[harmonic transition-state theory on r2SCAN+rVV10//rev-vdW-DF2] reaction HfH(NH2)CpCl2* → Hf(NH2)CpCl2* + H* on Hf/N-terminated HfN(100) (remark: the same calculation in rev-vdW-DF2 missed its lab check on barriers): log10 of the forward rate constant in s⁻¹ (200 °C) = 3.5, log10 of the forward rate constant in s⁻¹ (300 °C) = 5.1, log10 of the forward rate constant in s⁻¹ (400 °C) = 6.3, log10 of the backward rate constant in s⁻¹ (300 °C, per site at unit coverages) = 6.5
[HSE] alpha-Al2O3, Zn_Al-Si_Al complex, charge +1, spin 1/2, about C1 symmetry, nucleus: Al with 6 O at 1.85 to 1.97 Å, 1.86 Å from the atom with the most spin (remark: the isotropic part lacks core polarization): isotropic ²⁷Al hyperfine coupling a = -11.1 MHz, axial ²⁷Al hyperfine coupling b (A∥ = a + 2b) = -0.43 MHz
[DD-PBE0 on HSE06 geometries] rutile TiO2, point defect Ir_Ti, charge 0, spin 1/2, about C2h symmetry, nucleus: O with 3 Ti at 1.94 to 1.99 Å, 4.08 Å from the atom with the most spin, mean of 4 alike: isotropic ¹⁷O hyperfine coupling a = -0.61 MHz, axial ¹⁷O hyperfine coupling b (A∥ = a + 2b) = -0.67 MHz, quadrupole coupling eQVzz/h of ¹⁷O = 1.44 MHz, net spin on the atom (in its Voronoi cell) = 0.004 electrons
[r2SCAN+rVV10] Ga-doped antipolar orthorhombic Pbca ZrO2 with 6.25% Ga on the cation sites and 1.56% charge-compensating O vacancies on the O sites, -2% biaxial strain relative to the polar phase's (001) plane, lowest-energy orientation for this phase, one Zr30Ga2O63 SQS cell (remark: not checked against measurements): calculated band gap (counting any defect levels) = 4.04 eV
[LAK ΔSCF on r2SCAN geometries] Ti3AlC(001)/a-HfO2/Ti3AlC(001) stack, Al atom (bonded to 1 O at 1.93 Å and 7 Ti at 2.74 to 3.10 Å; 3.1 Å from the defect's centre; in the electrode's outer plane) at a Ti vacancy (in the electrode's outer plane) in a stack (remark: atoms' shifts narrowly missed their lab check; one small model of the interface; the stack's own moments are left out): core-level Al 2p binding energy (from the Fermi level, calibrated to one measured line) = 72.44 eV
[HSE] wurtzite ZnO (P63mc, hexagonal), Si_Zn-Ag_Zn complex, charge +2, spin 1/2, about C1 symmetry, nucleus: O with 3 Zn at 1.95 to 2.00 Å and 1 Ag at 2.13 Å, 2.13 Å from the atom with the most spin: net p spin on the atom (in its PAW sphere) = 0.214 electrons
[HISS] Ge on Si's site near the interface of HfO2/SiO2 on Si(001), 0.7 Å into the amorphous SiO2 from interface 2, the first interface of SiO2 with HfO2, at a site bonded to 4 O (remark: one site in one model; a metastable level in HSE06; includes a wider rearrangement of the stack; not converged with the cell's size; the same calculation in HSE06 missed its lab check): transition level above valence band of Si (0/-1) = 1.04 eV
[PBE0-D3(BJ)/SMD//B3LYP-D4] aqueous cleavage of the Si-O bond of Si(C(CH3)3)(OH)2-OSiH3 (a cluster model of a low-k film or a silane's monolayer) by water, 3 additional explicit water molecules, pure water, associative mechanism (remark: this method missed its lab check; in ωB97M-V/SMD it lies below a neighboring minimum, so is no barrier from that side): Gibbs energy of the first transition state relative to the separated reactants (Si-O forms and 2 H transfers, 25 °C) = 109.2 kJ/mol, Gibbs energy of the second transition state relative to the separated reactants (Si-O breaks and H transfer, 25 °C) = 112.5 kJ/mol
[PBEsol on HSE06 geometries] monoclinic HfO2, S_O-S_O complex, charge +1, spin 1/2, on the O site with 3 Hf at a mean 2.08 Å and the O site with 3 Hf at a mean 2.08 Å, about C1 symmetry, nucleus: Hf with 6 O at 2.04 to 2.26 Å and 1 S at 2.60 Å, 2.6 Å from the atom with the most spin (remark: this charge is never the stable one): net spin on the atom (in its Voronoi cell) = 0.002 electrons
[r²SCAN] amorphous In-Ga-Zn-O (In:Ga:Zn = 1:3:6), O atom (bonded to 1 Ga and 3 Zn; 2.71 Å from the defect) at an O vacancy holding one H (charge -1; as H on metal; the missing O was bonded to 1 Ga and 3 Zn; nearest metals Ga at 1.8 Å, Zn at 2.0 Å, Zn at 2.0 Å, Zn at 2.6 Å and In at 3.3 Å) (remark: such values missed their lab check; a learned potential made the glass; it may ionize in a larger cell; metals trap two of the electrons, and in HSE06 such forms are almost never as stable as charge +1): quadrupole coupling C_Q of ¹⁷O = -2.03 MHz, field-gradient asymmetry η = 0.81
[r2SCAN on HSE06 geometries] 4H-SiC, point defect Ru_i, 4H polytype, charge +1, spin 1/2, about Cs symmetry, nucleus: Si with 4 C at 1.78 to 2.01 Å and 1 Ru at 2.17 Å, 2.17 Å from the atom with the most spin, mean of 2 alike: net spin on the atom (in its Voronoi cell) = 0.038 electrons
[r²SCAN] β-Ga2O3 (C2/m, monoclinic), N_O-Li_Ga complex, charge +3, on the O site with 3 Ga at 1.84 to 1.94 Å and the Ga site with 4 O at 1.84 to 1.87 Å, atom: O with 1 N at 1.24 Å, 1.2 Å from the defect: Bader charge of O (ground state) = -0.62 e
[optB88-vdW//rev-vdW-DF2] atomic I adsorbed on Co/Si-terminated CoSi(100) precovered with 1.9 (EtCp) per nm², cell cross-section 1.56 nm^2 (remark: the same calculation in rev-vdW-DF2 missed its lab check on clean surfaces): adsorption energy (negative if bound) = -2.85 eV
[LC-ωPBE] Si dangling bond back-bonded to two O atoms and one Si atom near the SiO2/Si0.75Ge0.25(110) interface (Si0.75Ge0.25 strained to Si), 1.4 Å into the amorphous SiO2 from interface 1, total charge 0, reaction: Si• + H2S → Si-SH + H (remark: one path at one site in one model; the bonds that change differ from those named; the released atom ends up bonded, not free; an end point may not be fully relaxed; more than one step, with one saddle converged; not checked against measurements): energy of the transition state relative to the neutral dangling bond alone and H2S in the gas = 1.10 eV
[LAK on r2SCAN geometries] amorphous Ga-Zn-O with Ga:Zn = 5:1, Ga atom (bonded to 4 O; to 5 O without the defect; 3.78 Å from the defect) at an O vacancy holding one H (charge -1; as H on metal; the missing O was bonded to 3 Ga and 1 Zn; nearest metals Ga at 1.6 Å, Ga at 1.7 Å, Ga at 2.3 Å, Zn at 2.6 Å and Ga at 3.4 Å) (remark: such values missed their lab check; a learned potential made the glass; metals trap two of the electrons): quadrupole coupling C_Q of ⁷¹Ga = -21.0 MHz
[B3LYP-D4/C-PCM] Si-O bond-breaking step in the wet etch of Si(CH3)(OH)2-OSi(OH)3 (low-k organosilicate glass cluster model) by aqueous F⁻ with NH4⁺, 3 more waters included explicitly, 1 mol dm⁻³ etchant with its components already associated, proceeds associatively (remark: this method missed its lab check): Gibbs energy rise at 25 °C (between the two points that set ωB97M-V's barrier) = 61.1 kJ/mol